TmPt2Si2 (I4/mmm), (1 0 2) facet; DFT (r2SCAN); E_vac − EF: 4.15 eV